Relaxed structures from a DFT study of an ordered monolayer of the phosphonic acid C4H11O3P (R-PO(OH)2 → RPO3H* + ½ H2, R = butyl) on bare Rh(111)

They can include metastable forms, forms that only their symmetry keeps from distorting, and reference structures, such as a clean host or a free molecule. Many lattices were held, and may come from another functional. Learned potentials proposed many of the starting structures, and made any amorphous part.

A slab (8 C, 20 H, 6 O, 2 P and 28 Rh atoms), relaxed in rev-vdW-DF2 with the first 14 atoms held:
64
Lattice="-6.6964 -6.9591 0 4.0178 -2.3197 0 0 0 36" pbc="T T F"
Rh -2.678 -7.732 1
Rh -4.018 -5.413 1
Rh -1.339 -5.413 1
Rh -2.679 -3.093 1
Rh 0 -3.093 1
Rh 2.679 -3.093 1
Rh 1.339 -0.773 1
Rh -5.357 -6.186 3.187
Rh -2.678 -6.186 3.187
Rh 0 -6.186 3.187
Rh -1.339 -3.866 3.187
Rh 1.339 -3.866 3.187
Rh 0 -1.546 3.187
Rh 2.679 -1.546 3.187
Rh -4.018 -6.954 5.344
Rh -2.681 -9.275 5.35
Rh -1.339 -6.954 5.364
Rh -2.68 -4.643 5.396
Rh -0.003 -4.644 5.377
Rh -1.341 -2.321 5.359
Rh 1.343 -2.33 5.362
Rh -5.353 -7.728 7.469
Rh -2.693 -7.748 7.532
Rh -2.673 -3.106 7.534
Rh 0.02 -3.088 7.519
Rh -4.023 -5.425 7.551
Rh -1.339 -5.407 7.574
Rh 2.694 -3.056 7.552
O -0.019 -3.081 9.645
O -4.278 -5.564 9.741
O -1.251 -5.489 9.736
O 2.895 -3.062 9.687
O -2.746 -7.549 9.947
H 0.729 -4.473 9.941
O -2.546 -2.856 9.919
H -3.472 -6.82 9.979
P -1.112 -2.168 10.209
P -1.312 -6.907 10.28
H 1.279 -1.999 11.73
C -0.872 -2.188 11.993
C -1.217 -6.904 12.087
H -3.08 -4.371 12.174
H 0.472 -0.515 12.23
H -0.948 -3.247 12.295
H -5.32 -5.644 12.386
C 0.489 -1.607 12.398
H -2.124 -6.398 12.466
H 0.061 -5.201 12.501
H 2.316 -3.973 12.482
C 0.049 -6.289 12.693
H -3.709 -8.666 13.587
C 0.832 -1.921 13.854
H 0.812 -3.018 13.99
C -3.876 -4.244 14.198
H -4.507 -7.232 14.265
C 2.194 -1.374 14.277
H -3.875 -5.337 14.355
H -1.715 -4.022 14.408
H 0.044 -1.524 14.52
H -0.773 -6.191 14.695
H 1.39 -4.868 14.79
C -2.642 -3.647 14.871
H 2.467 -1.694 15.295
H -2.608 -3.901 15.942

A slab (8 C, 20 H, 6 O, 2 P and 28 Rh atoms), relaxed in rev-vdW-DF2 with the first 14 atoms held:
64
Lattice="-6.6964 -6.9591 0 4.0178 -2.3197 0 0 0 36" pbc="T T F"
Rh -2.678 -7.732 1
Rh -4.018 -5.413 1
Rh -1.339 -5.413 1
Rh -2.679 -3.093 1
Rh 0 -3.093 1
Rh 2.679 -3.093 1
Rh 1.339 -0.773 1
Rh -5.357 -6.186 3.187
Rh -2.678 -6.186 3.187
Rh 0 -6.186 3.187
Rh -1.339 -3.866 3.187
Rh 1.339 -3.866 3.187
Rh 0 -1.546 3.187
Rh 2.679 -1.546 3.187
Rh -1.338 -2.318 5.35
Rh -2.67 -9.269 5.372
Rh -4.017 -6.957 5.363
Rh -1.341 -6.954 5.376
Rh -2.68 -4.638 5.361
Rh -0.004 -4.646 5.377
Rh 1.337 -2.316 5.355
Rh -4.02 -5.41 7.489
Rh -2.675 -3.092 7.527
Rh 0.013 -3.082 7.524
Rh 2.684 -3.098 7.489
Rh -2.667 -7.724 7.571
Rh -1.347 -5.431 7.586
Rh 1.34 -0.781 7.553
O -2.744 -7.608 9.684
O -2.529 -2.987 9.667
O 1.38 -0.894 9.7
O -1.462 -5.339 9.753
H 0.729 -3.977 9.916
O -0.002 -3.253 9.859
H -0.144 -0.811 10.113
P -1.439 -3.904 10.236
P -3.966 -8.247 10.319
O 2.891 -2.886 10.271
H -3.678 -4.068 12.042
C -1.526 -3.736 12.029
C -4.068 -7.818 12.07
H -4.253 -6.73 12.102
H -1.458 -2.645 12.198
H 0.559 -1.45 12.321
H -3.075 -8.001 12.522
H -0.62 -4.185 12.471
H -2.722 -5.402 12.7
C -2.797 -4.302 12.671
H 1.721 -2.699 12.781
C 1.527 -1.611 12.828
H 0.927 -4.971 14.028
C -3.004 -3.753 14.085
H -1.124 -6.511 14.179
H -5.468 -7.032 14.309
C 1.413 -1.162 14.287
H -0.68 -1.695 14.581
H -2.102 -3.952 14.692
H -4.313 -8.278 14.796
C -0.213 -6.653 14.786
H -4.109 -5.414 14.958
H 0.463 -2.968 15.067
C 0.301 -1.878 15.05
H -0.383 -6.177 15.765
H 0.242 -1.534 16.095

A slab (8 C, 20 H, 6 O, 2 P and 28 Rh atoms), relaxed in rev-vdW-DF2 with the first 14 atoms held:
64
Lattice="-6.6964 -6.9591 0 4.0178 -2.3197 0 0 0 36" pbc="T T F"
Rh -2.678 -7.732 1
Rh -4.018 -5.413 1
Rh -1.339 -5.413 1
Rh -2.679 -3.093 1
Rh 0 -3.093 1
Rh 2.679 -3.093 1
Rh 1.339 -0.773 1
Rh -5.357 -6.186 3.187
Rh -2.678 -6.186 3.187
Rh 0 -6.186 3.187
Rh -1.339 -3.866 3.187
Rh 1.339 -3.866 3.187
Rh 0 -1.546 3.187
Rh 2.679 -1.546 3.187
Rh -4.019 -6.959 5.347
Rh -0.004 -0.004 5.35
Rh -1.328 -6.956 5.382
Rh -2.677 -4.641 5.37
Rh -0.001 -4.639 5.367
Rh -1.341 -2.318 5.363
Rh 1.339 -2.332 5.377
Rh -5.35 -7.721 7.49
Rh -2.677 -7.75 7.506
Rh -2.689 -3.089 7.491
Rh -4.018 -5.434 7.575
Rh -1.334 -5.415 7.561
Rh 0.002 -3.071 7.557
Rh 2.677 -3.072 7.566
O 2.908 -2.975 9.599
O -3.935 -5.685 9.714
O -1.379 -5.281 9.687
O -0.23 -3.026 9.7
H -0.587 -3.958 9.917
H -1.353 -7.76 10.227
O -2.329 -7.51 10.42
P -2.576 -5.944 10.402
P -1.041 -1.863 10.558
O -2.308 -2.438 11.102
H 1.061 -1.058 11.356
C 0.154 -1.453 11.852
H -3.051 -4.291 11.954
C -2.702 -5.329 12.077
H -0.575 -4.92 12.281
H 0.438 -2.416 12.314
H -3.311 -8.796 12.414
H -3.495 -5.914 12.58
C -1.402 -5.329 12.89
C -0.39 -0.478 12.901
H -1.116 -6.361 13.161
H 2.682 -3.195 13.315
H -5.132 -6.858 13.616
H -1.877 -3.465 13.842
C -6.093 -7.204 14.041
C -1.565 -4.478 14.152
H 0.543 -3.988 14.405
H 0.824 -1.21 14.534
H -2.767 -7.534 14.612
H -2.393 -4.884 14.764
C -0.295 -4.394 14.996
C -2.571 -8.515 15.075
H 0.01 -5.387 15.363
H 3.184 -1.894 15.54
H -1.834 -8.365 15.88
H -0.439 -3.741 15.872

A slab (8 C, 20 H, 6 O, 2 P and 28 Rh atoms), relaxed in rev-vdW-DF2 with the first 14 atoms held:
64
Lattice="-6.6964 -6.9591 0 4.0178 -2.3197 0 0 0 36" pbc="T T F"
Rh -2.678 -7.732 1
Rh -4.018 -5.413 1
Rh -1.339 -5.413 1
Rh -2.679 -3.093 1
Rh 0 -3.093 1
Rh 2.679 -3.093 1
Rh 1.339 -0.773 1
Rh -5.357 -6.186 3.187
Rh -2.678 -6.186 3.187
Rh 0 -6.186 3.187
Rh -1.339 -3.866 3.187
Rh 1.339 -3.866 3.187
Rh 0 -1.546 3.187
Rh 2.679 -1.546 3.187
Rh 0.002 -4.642 5.341
Rh -1.334 -2.318 5.327
Rh -6.694 -6.957 5.371
Rh -4.021 -6.958 5.383
Rh -1.33 -6.951 5.399
Rh -2.68 -4.648 5.36
Rh 1.352 -2.316 5.379
Rh -2.678 -7.74 7.503
Rh -2.68 -3.088 7.475
Rh -0.008 -3.114 7.482
Rh 2.66 -3.126 7.545
Rh -4.022 -5.425 7.589
Rh -1.327 -5.402 7.579
Rh 1.345 -0.787 7.584
O -1.296 -1.366 9.576
O -3.845 -5.601 9.675
O -1.331 -4.963 9.691
O 1.246 -0.897 9.706
H 0.053 -5.43 10.342
H -4.011 -8.24 10.388
P -2.699 -4.924 10.429
P -0.131 -0.806 10.401
O -3.144 -8.581 10.803
O -3.101 -3.43 10.78
H 0.261 -2.785 11.579
H -2.026 -6.737 11.753
C 0.066 -1.75 11.923
C -2.41 -5.735 12.007
H -4.469 -6.304 12.359
H 1.992 -4.346 12.391
H 1 -1.4 12.399
H -1.594 -5.181 12.506
C -3.633 -5.847 12.92
C -1.103 -1.717 12.91
H -3.973 -4.84 13.221
H 2.758 -3.002 13.269
H -0.604 -3.654 13.722
H -3 -7.691 13.833
C -0.848 -2.644 14.102
C -3.324 -6.687 14.161
H -5.386 -7.238 14.618
H -2.932 -3.107 14.551
H 0.053 -2.306 14.646
H -2.458 -6.244 14.691
C -4.505 -6.806 15.122
C -2.03 -2.733 15.066
H -4.801 -5.82 15.514
H 1.742 -4.064 15.488
H -1.814 -3.413 15.905
H -4.261 -7.45 15.982

A slab (4 C, 10 H, 3 O, 1 P and 16 Rh atoms), relaxed in rev-vdW-DF2 with the first 8 atoms held:
34
Lattice="-2.6785 -4.6394 0 4.0178 -2.3197 0 0 0 36" pbc="T T F"
Rh 1.339 -5.413 1
Rh 0 -3.093 1
Rh 2.679 -3.093 1
Rh 1.339 -0.773 1
Rh -1.339 -3.866 3.187
Rh 1.339 -3.866 3.187
Rh 0 -1.547 3.187
Rh 2.679 -1.547 3.187
Rh 0.008 -4.654 5.384
Rh -2.669 -4.639 5.369
Rh -1.336 -2.324 5.35
Rh 1.345 -2.32 5.356
Rh 0.014 -3.087 7.491
Rh 2.681 -3.102 7.507
Rh 1.358 -5.39 7.562
Rh 1.348 -0.789 7.56
O 1.664 -5.354 9.652
O 1.208 -0.834 9.704
H 2.14 -1.954 10.23
P -2.366 -4.394 10.355
O 2.853 -2.658 10.44
H 0.315 -4.099 11.506
H -0.424 -2.544 11.876
C -1.795 -4.205 12.052
C -0.392 -3.601 12.196
H 0.847 -0.579 12.489
H 1.472 -5.924 12.593
H 2.214 -3.493 13.103
C 0.11 -3.719 13.639
H 1.477 -2.023 13.763
H 0.124 -4.788 13.924
C 1.5 -3.12 13.854
H -0.615 -3.24 14.322
H 1.891 -3.356 14.856

A slab (4 C, 10 H, 3 O, 1 P and 16 Rh atoms), relaxed in rev-vdW-DF2 with the first 8 atoms held:
34
Lattice="-2.6785 -4.6394 0 4.0178 -2.3197 0 0 0 36" pbc="T T F"
Rh 1.339 -5.413 1
Rh 0 -3.093 1
Rh 2.679 -3.093 1
Rh 1.339 -0.773 1
Rh -1.339 -3.866 3.187
Rh 1.339 -3.866 3.187
Rh 0 -1.547 3.187
Rh 2.679 -1.547 3.187
Rh 0 -4.637 5.351
Rh -1.332 -2.314 5.385
Rh 1.341 -2.325 5.367
Rh 0.002 -0.002 5.354
Rh -1.339 -5.41 7.489
Rh 1.338 -5.427 7.508
Rh -0.005 -3.113 7.559
Rh 2.692 -3.081 7.559
O 0.038 -3.259 9.703
O 2.595 -2.809 9.651
H -1.399 -3.01 10.23
O 1.652 -5.064 10.441
P 1.42 -3.493 10.354
H 0.311 -1.03 11.491
H -0.65 -5.51 11.837
C 1.301 -2.894 12.047
C 1.107 -1.377 12.175
H 0.452 -3.438 12.497
H 2.205 -3.226 12.585
H 1.175 -6.044 13.086
C 0.77 -0.986 13.618
H -1.179 -3.57 13.669
C -2.119 -4.124 13.813
H -0.142 -1.528 13.931
H 1.571 -1.341 14.292
H 1.537 -6.217 14.829

A slab (4 C, 10 H, 3 O, 1 P and 16 Rh atoms), relaxed in rev-vdW-DF2 with the first 8 atoms held:
34
Lattice="-2.6785 -4.6394 0 4.0178 -2.3197 0 0 0 36" pbc="T T F"
Rh 1.339 -5.413 1
Rh 0 -3.093 1
Rh 2.679 -3.093 1
Rh 1.339 -0.773 1
Rh -1.339 -3.866 3.187
Rh 1.339 -3.866 3.187
Rh 0 -1.547 3.187
Rh 2.679 -1.547 3.187
Rh -2.671 -4.636 5.382
Rh 0.002 -4.647 5.359
Rh -1.341 -2.322 5.365
Rh 1.343 -2.322 5.352
Rh 0.001 -3.1 7.477
Rh 2.68 -3.114 7.538
Rh 1.342 -0.787 7.528
Rh 1.354 -5.395 7.571
O 1.222 -5.258 9.728
O 1.335 -1 9.692
O 2.878 -2.97 9.921
H -0.141 -0.909 9.948
P 0.03 -6.041 10.25
C -0.082 -5.911 12.049
H 0.556 -2.017 12.089
H -0.282 -4.846 12.266
H 0.91 -6.149 12.476
H 1.777 -3.229 12.476
C 1.503 -2.171 12.641
H -0.777 -2.698 14.138
C 1.258 -1.917 14.13
H 0.978 -0.857 14.277
H 0.456 -3.884 14.626
C 0.166 -2.823 14.699
H 2.199 -2.065 14.693
H -0.041 -2.604 15.757

A slab (4 C, 10 H, 3 O, 1 P and 16 Rh atoms), relaxed in rev-vdW-DF2 with the first 8 atoms held:
34
Lattice="2.6785 4.6394 0 -5.3571 0 0 0 0 36" pbc="T T F"
Rh -2.679 1.546 1
Rh 0 1.546 1
Rh -1.339 3.866 1
Rh 1.339 3.866 1
Rh -4.018 0.773 3.187
Rh -1.339 0.773 3.187
Rh -2.679 3.093 3.187
Rh 0 3.093 3.187
Rh -1.333 2.312 5.374
Rh 1.335 2.323 5.367
Rh -0.012 4.633 5.364
Rh 2.677 4.638 5.368
Rh -2.68 1.545 7.487
Rh 1.324 3.877 7.527
Rh 0.008 1.551 7.583
Rh -1.337 3.849 7.55
O -1.485 3.693 9.66
O 0.177 1.448 9.808
O 1.324 4.08 9.9
H 1.074 3.127 10.072
P -2.532 4.625 10.251
H -2.21 2.349 11.952
C -2.378 4.51 12.048
H -4.007 0.137 12.267
H -0.34 0.641 12.511
H 1.567 2.928 12.51
C -2.701 3.11 12.589
H -2.204 0.741 14.004
C -2.257 2.923 14.043
H -1.161 3.063 14.103
H -3.733 1.417 14.605
C -2.64 1.555 14.607
H -2.701 3.72 14.669
H -2.288 1.429 15.643

A slab (4 C, 10 H, 3 O, 1 P and 20 Rh atoms), relaxed in rev-vdW-DF2 with the first 10 atoms held:
38
Lattice="-5.3571 -4.6394 0 4.0178 -2.3197 0 0 0 36" pbc="T T F"
Rh -1.339 -5.413 1
Rh -2.679 -3.093 1
Rh 0 -3.093 1
Rh 2.679 -3.093 1
Rh 1.339 -0.773 1
Rh -4.018 -3.866 3.187
Rh -1.339 -3.866 3.187
Rh 1.339 -3.866 3.187
Rh 0 -1.547 3.187
Rh 2.679 -1.547 3.187
Rh -0.003 -4.641 5.339
Rh -2.684 -4.645 5.351
Rh -1.336 -2.315 5.359
Rh 1.344 -2.317 5.372
Rh -0.002 -0.015 5.393
Rh -1.319 -5.389 7.504
Rh -2.674 -3.088 7.503
Rh -0.01 -3.112 7.514
Rh -4.005 -5.386 7.573
Rh 2.682 -3.106 7.583
O -3.694 -5.342 9.656
O 2.537 -3.146 9.721
H -0.516 -1.921 10.289
P 1.675 -2.049 10.391
O 0.195 -2.611 10.548
H -0.949 -6.232 11.337
H -1.784 -4.697 11.537
C -1.651 -5.692 11.999
C 2.354 -1.78 12.039
H 2.444 -2.77 12.523
H 1.611 -1.206 12.619
H -3.007 -2.958 12.688
H 0.139 -3.761 12.975
C -1.038 -5.539 13.393
C 0.29 -4.782 13.36
H -0.894 -6.54 13.844
H -1.751 -5.01 14.052
H 0.745 -4.713 14.36

A slab (4 C, 10 H, 3 O, 1 P and 20 Rh atoms), relaxed in rev-vdW-DF2 with the first 10 atoms held:
38
Lattice="-5.3571 -4.6394 0 4.0178 -2.3197 0 0 0 36" pbc="T T F"
Rh -1.339 -5.413 1
Rh -2.679 -3.093 1
Rh 0 -3.093 1
Rh 2.679 -3.093 1
Rh 1.339 -0.773 1
Rh -4.018 -3.866 3.187
Rh -1.339 -3.866 3.187
Rh 1.339 -3.866 3.187
Rh 0 -1.547 3.187
Rh 2.679 -1.547 3.187
Rh 1.332 -2.326 5.349
Rh 4.013 -2.316 5.344
Rh -2.675 -4.638 5.359
Rh 0.002 -4.639 5.37
Rh -1.341 -2.335 5.386
Rh -1.351 -5.437 7.541
Rh 2.693 -3.077 7.501
Rh 1.339 -0.778 7.494
Rh -2.672 -3.102 7.553
Rh 0.015 -3.063 7.578
O -2.839 -3.194 9.702
O 0.221 -3.102 9.709
H -2.007 -4.437 10.038
O -1.286 -5.169 10.053
P 0.167 -4.512 10.289
H 1.375 -1.835 11.564
H -1.455 -1.705 11.773
C 0.446 -4.467 12.069
H -1.618 -6.462 12.428
H -3.573 -3.203 12.39
H -0.425 -3.989 12.548
C 1.75 -3.762 12.476
C 1.618 -2.24 12.563
C -2.463 -6.237 13.096
H -2.556 -5.141 13.161
H 0.767 -1.99 13.223
H -1.963 -1.828 13.467
H 3.142 -1.972 14.104

A slab (4 C, 10 H, 3 O, 1 P and 20 Rh atoms), relaxed in rev-vdW-DF2 with the first 10 atoms held:
38
Lattice="-5.3571 -4.6394 0 4.0178 -2.3197 0 0 0 36" pbc="T T F"
Rh -1.339 -5.413 1
Rh -2.679 -3.093 1
Rh 0 -3.093 1
Rh 2.679 -3.093 1
Rh 1.339 -0.773 1
Rh -4.018 -3.866 3.187
Rh -1.339 -3.866 3.187
Rh 1.339 -3.866 3.187
Rh 0 -1.547 3.187
Rh 2.679 -1.547 3.187
Rh -0.007 -4.64 5.339
Rh -2.688 -4.643 5.356
Rh -1.339 -2.315 5.354
Rh 1.341 -2.315 5.372
Rh -0.007 -0.012 5.392
Rh -1.322 -5.387 7.513
Rh -2.678 -3.088 7.503
Rh -0.014 -3.106 7.505
Rh -4.009 -5.391 7.583
Rh 2.67 -3.107 7.573
O -3.877 -5.373 9.725
O 2.351 -3.178 9.653
H -4.848 -4.286 10.299
P 2.337 -1.834 10.395
O -1.54 -5.918 10.565
H -0.402 -2.274 11.324
H 0.414 -3.819 11.528
C 0.29 -2.823 11.989
C 1.649 -2.11 12.037
H 1.569 -1.123 12.529
H 2.385 -2.697 12.615
H -2.375 -3.225 12.659
H -1.516 -4.744 12.974
C -1.663 -3.717 13.344
C -0.331 -2.969 13.38
H -0.47 -1.965 13.827
H 0.376 -3.499 14.045
H -2.128 -3.77 14.342
